[r2SCAN+rVV10] clean Si(001)-2x1 surface whose first and second atomic layers are Ge, reaction BH3(g) → BH2* + H* (dissociative adsorption) at the two atoms of one dimer (bare Ge and bare Ge), 2.36 nm² cell: difference in zero-point energy between the transition state and the adsorbed state = -0.05 eV, change in the transition-state energy on including ZPE, versus separated reactants = 0.04 eV, ZPE shift of the initial-state adsorption energy (before reaction) = 0.09 eV, zero-point energy correction to the reaction energy from the separated reactants to the product = 0.06 eV
[r2SCAN+rVV10] otherwise hydrogen-terminated 4H-SiC(000-1) surface with steps one bilayer high, reaction SiH2Cl* + H* → SiH2* + HCl(g) (elimination from an adsorbed fragment; the group's Cl leaves with the other site's H, and its Si atom bonds to that site) at an atom of a step's edge and the lower terrace's nearest (Si-SiH2Cl and C-H), 2.62 nm² cell: zero-point correction to the activation barrier = -0.18 eV, zero-point energy correction to the reaction energy to the separated products = -0.14 eV
[r2SCAN+rVV10] clean Si(001)-2×1 with rebonded SB steps, reaction SiH3CH3(g) → SiH2CH3* + H* (dissociative adsorption) at two neighbouring rebonded atoms at a step's foot (bare Si and bare Si), 4.73 nm² cell (remark: other bonds change too; the steps were kept buckled, though a level form with spins is lower in some methods): difference in zero-point energy between the transition state and the adsorbed state = -0.05 eV, ZPE shift of the initial-state adsorption energy (before reaction) = 0.02 eV
[r2SCAN+rVV10] otherwise clean Si(001)-2×1, with one Sb atom in the nearest like top site that isn't bonded to the site, reaction Cl* + H* → HCl(g) (recombinative desorption) at the two atoms of one dimer (Si-Cl and Si-H), 2.36 nm² cell (remark: the saddle may be that of another motion): zero-point correction to the activation barrier = -0.05 eV
[r2SCAN+rVV10] β-Si3N4(0001) with mixed NH2 (6.0 per nm²) and NH (6.0 per nm²) termination, reaction N-H* + Hf(MeCp)2Me(OMe) → N-Hf(MeCp)2(OMe)* + CH4 (first ligand exchange), 1.50 nm² cell: difference in zero-point energy between the transition state and the adsorbed state = -0.11 eV, change in the transition-state energy on including ZPE, versus separated reactants = -0.09 eV, ZPE shift of the initial-state adsorption energy (before reaction) = 0.02 eV, zero-point vibrational energy (ZPVE) correction to the reaction energy between separated reactants and separated products = -0.05 eV
[r2SCAN+rVV10] H-covered Ge(111), reaction Cl(g) + H* → HCl(g) (abstraction by a radical) at a surface Ge atom, 1.25 nm² cell: difference in zero-point energy between the transition state and the adsorbed state = -0.07 eV, change in the transition-state energy on including ZPE, versus separated reactants = -0.04 eV, ZPE shift of the initial-state adsorption energy (before reaction) = 0.03 eV, zero-point vibrational energy (ZPVE) correction to the reaction energy between separated reactants and separated products = -0.03 eV
[r2SCAN+rVV10] otherwise adsorbate-free Ge(001)-2×1 at +1.5% in-plane strain, reaction SiH2* → SiH* + H* (decomposition of an adsorbed fragment; the group's H moves to a surface Ge atom that is bonded to its site) bridging neighbouring atoms of two dimers in one row (Ge and Ge), 2.64 nm² cell: zero-point correction to the activation barrier = -0.09 eV
[r2SCAN+rVV10] clean rutile TiO2(110) surface, etch step *OH + *OH → *O + H2O(g) (H2O forming from OH and a neighbouring OH; once the site has reacted with 2 HF), 1.15 nm² cell (remark: sensitive to the slab's thickness; the initial surface may have a lower form): zero-point correction to the activation barrier = -0.10 eV, zero-point correction to the reaction energy to the separated products = -0.08 eV
[r2SCAN+rVV10] fluorinated rutile SnO2(110), with 4.7 terminal F and 4.7 bridging F per nm², etch step *SnF + HF(g) → *SnF-F + H (on 1 O) (HF splitting its H-F bond), 1.29 nm² cell (remark: sensitive to the slab's thickness): change in zero-point energy from the adsorbed reactant to the transition state = -0.06 eV, transition-state ZPVE relative to that of the separated reactants = 0.02 eV, zero-point energy term in the adsorption energy of the pre-reaction complex = 0.08 eV, ZPE correction to the reaction energy (separated reactants → product) = 0.12 eV
[r2SCAN+rVV10] Ru(0001) with 6.0 Cl/nm² on the terrace, etch step *RuO2Cl + *Cl → RuO2Cl2(g) (the Ru is an adatom, and takes Cl from the terrace), 1.01 nm² cell (remark: the saddle may be that of another motion): zero-point correction to the activation barrier = 0.00 eV
[r2SCAN+rVV10] α-cristobalite SiO2(101) with 4.9 single silanols per nm², etch step (*O)2SiF2 + COF2(g) → (*O)SiF3 + *OCOF (COF2 breaking the Si-O back bond; once the site has reacted with 1 HF), 1.63 nm² cell: change in zero-point energy from the adsorbed reactant to the transition state = -0.03 eV, transition-state ZPVE relative to that of the separated reactants = 0.01 eV, zero-point energy term in the adsorption energy of the pre-reaction complex = 0.03 eV, ZPE correction to the reaction energy (separated reactants → product) = 0.05 eV
[r2SCAN+rVV10] α-AlF3(11-20), ligand transfer F* + TiCl4 → Cl* + TiFCl3, which hands Cl to a top Al atom (originally bonded to 5 F), 1.39 nm² cell (remark: a ligand has nearly transferred in the adsorbed state): ZPVE correction to the activation barrier from the adsorbed state = 0.00 eV, zero-point energy change upon adsorption prior to reaction = 0.03 eV
[r2SCAN+rVV10] Au(111) with 0.9 Br per nm² on its terrace, etch step *AuBr + *Br → AuBr2(g) (the Au is an adatom, and takes Br from the terrace), 1.16 nm² cell: zero-point correction to the activation barrier = 0.00 eV
[r2SCAN+rVV10] hydroxylated monoclinic HfO2(-111), with 2.3 terminal OH and 2.3 bridging OH per nm², reaction O-H* + Hf(NEtMe)4 → O-Hf(NEtMe)3* + HNEtMe (first ligand exchange), 1.31 nm² cell: difference in zero-point energy between the transition state and the adsorbed state = -0.09 eV, change in the transition-state energy on including ZPE, versus separated reactants = -0.06 eV, ZPE shift of the initial-state adsorption energy (before reaction) = 0.03 eV, zero-point vibrational energy (ZPVE) correction to the reaction energy between separated reactants and separated products = 0.03 eV
[r2SCAN+rVV10] Re(0001) with 1.0 Cl/nm² on the terrace, etch step *ReCl + *Cl → ReCl2(g) (the Re is an adatom, and takes Cl from the terrace), 1.05 nm² cell: zero-point correction to the activation barrier = -0.02 eV
[r2SCAN+rVV10] clean GaP(001) with the (2×4) mixed-dimer reconstruction, reaction PH3(g) → PH2* + H* (dissociative adsorption; PH2 goes to the Ga atom and H to the P atom) at the two atoms of one dimer (bare Ga and bare P), 2.36 nm² cell: difference in zero-point energy between the transition state and the adsorbed state = -0.11 eV, change in the transition-state energy on including ZPE, versus separated reactants = -0.04 eV, ZPE shift of the initial-state adsorption energy (before reaction) = 0.08 eV, zero-point energy correction to the reaction energy from the separated reactants to the product = 0.04 eV
[r2SCAN+rVV10] ScF3(100) (5-fold-coordinated site), ligand transfer F* + BCl3 → Cl* + BFCl2, which hands Cl to a top Sc atom (originally bonded to 5 F), 1.62 nm² cell: ZPVE correction to the activation barrier from the adsorbed state = -0.01 eV, zero-point energy change upon adsorption prior to reaction = 0.04 eV, zero-point vibrational energy correction to the overall reaction energy, separated reactants to separated products = 0.02 eV
[r2SCAN+rVV10] fluorinated α-Al2O3(0001), with 15.3 F per nm², ligand transfer F* + Si(CH3)4 → CH3* + SiF(CH3)3, which hands CH3 to a top Al atom (originally bonded to 3 O and 3 F), 1.37 nm² cell: ZPVE correction to the activation barrier from the adsorbed state = -0.05 eV, difference in zero-point vibrational energy between the transition state and the separated reactants = -0.05 eV, zero-point energy change upon adsorption prior to reaction = 0 eV
[r2SCAN+rVV10] clean m-ZrO2(001), etch step *Zr + *OH + HF(g) → *Zr-F + H2O(g) (HF turning OH into H2O; once the site has reacted with 1 HF), 1.07 nm² cell (remark: the surface is metastable, as it has a lower form): ZPVE correction to the activation barrier from the adsorbed state = -0.07 eV, difference in zero-point vibrational energy between the transition state and the separated reactants = 0.01 eV, zero-point energy change upon adsorption prior to reaction = 0.08 eV, zero-point vibrational energy correction to the overall reaction energy, separated reactants to separated products = 0.01 eV
[r2SCAN+rVV10] Cl-passivated Si0.75Ge0.25(001)-(2×1) strained to the Si lattice constant (−1.0%), reaction SiCl2(g) + Cl* → SiCl3* (insertion in a surface bond) at a surface Si atom, 2.36 nm² cell (remark: one random arrangement of the alloy): difference in zero-point energy between the transition state and the adsorbed state = 0.00 eV, change in the transition-state energy on including ZPE, versus separated reactants = 0.02 eV, ZPE shift of the initial-state adsorption energy (before reaction) = 0.01 eV, zero-point energy correction to the reaction energy from the separated reactants to the product = 0.06 eV
[r2SCAN+rVV10] Cu(111) with 1.1 F/nm² on the terrace, etch step *Cu + *F → CuF(g) (the Cu is an adatom, and takes F from the terrace), 0.88 nm² cell: zero-point correction to the activation barrier = -0.02 eV, zero-point correction to the reaction energy to the separated products = -0.03 eV
[r2SCAN+rVV10] clean Ge(001)-2x1, reaction As (adatom) + Ge (top layer) → As (top layer) + Ge (adatom) (an adatom's exchange into the top layer), 2.56 nm² cell: zero-point correction to the activation barrier = -0.01 eV, zero-point vibrational energy (ZPVE) correction to the reaction energy = 0.00 eV
[r2SCAN+rVV10] Mo(110) with an ordered (2×1) O adlayer in triply coordinated sites at θ = 1/2, reaction H2 → H* + H* (dissociative adsorption), 1.12 nm² cell: difference in zero-point energy between the transition state and the adsorbed state = -0.06 eV, change in the transition-state energy on including ZPE, versus separated reactants = 0.05 eV, ZPE shift of the initial-state adsorption energy (before reaction) = 0.11 eV, zero-point energy correction to the reaction energy from the separated reactants to the product = 0.08 eV
[r2SCAN+rVV10] otherwise pristine GaAs(001)-(2×4)β2, reaction PH3(g) + CH3* → PH2* + CH4(g) (exchange with a surface group; the molecule's H atom bonds to the surface group's C atom, and the rest of the molecule stays on the surface) at a surface Ga atom at the trench's edge, a neighbouring As bears H, 2.55 nm² cell: difference in zero-point energy between the transition state and the adsorbed state = -0.10 eV, change in the transition-state energy on including ZPE, versus separated reactants = -0.03 eV, ZPE shift of the initial-state adsorption energy (before reaction) = 0.07 eV, zero-point vibrational energy (ZPVE) correction to the reaction energy between separated reactants and separated products = 0.06 eV